With HSE, we obtain for Rh3Ru (No. 139) a formation energy of 0.03 eV/atom.
Calculations on ordered HfSe1.5Te0.5 (No. 8) with HSE06+D3(BJ) (remark: doubtful: it includes the strain energy of another functional's geometry) yield a formation energy of -1.38 eV/atom.
With DFT-LDA, we obtain for cuprite (cuprous oxide) (remark: doubtful: it includes the strain energy of another functional's geometry) a formation energy of -0.48 eV/atom. When it is measured, the formation enthalpy is -171 kJ/mol (298 K).
With r²SCAN, we obtain for Cs2ZnCl4F (P4/mmm) a formation energy of -1.76 eV/atom.
With r²SCAN+D3(BJ), we obtain for Ag2Br4Cl2Hf (No. 12) a formation energy of -1.33 eV/atom.
Calculations on ordered Zn0.8Cd0.2S (No. 119) with r²SCAN yield a formation energy of -0.95 eV/atom.
With PET-MAD-S 1.6 (machine-learned potential), we obtain for AsCa2ClMg2Te2 (No. 44) a formation energy of -1.48 eV/atom.
With HSE, we obtain for HfScPdAu3 (Imm2) a formation energy of -0.86 eV/atom.
With r²SCAN+rVV10, we obtain for KRbSnCl6 (P3m1) a formation energy of -1.79 eV/atom.
With GGA-PBEsol, we obtain for C4HfSiZr2 (No. 156) a formation energy of -0.09 eV/atom.
With WC, we obtain for InKS2 (No. 156) (remark: doubtful: it includes the strain energy of another functional's geometry) a formation energy of -0.85 eV/atom.
Calculations on Al2BGa2P5 (No. 160) with DFT-LDA (remark: doubtful: it includes the strain energy of another functional's geometry) yield a formation energy of -0.33 eV/atom.
Calculations on AsRbSn (No. 156) with WC yield a formation energy of -0.37 eV/atom.
With optB86b-vdW, we obtain for Pd2Ti3Zn (No. 99) (remark: doubtful: it includes the strain energy of another functional's geometry) a formation energy of -0.44 eV/atom.
Calculations on Br2ClGaRb (No. 2) with r²SCAN+D3(BJ)-ATM (remark: doubtful: it includes the strain energy of another functional's geometry) yield a formation energy of -1.63 eV/atom.
With r²SCAN, we obtain for AlInPSb (No. 8) a formation energy of -0.37 eV/atom.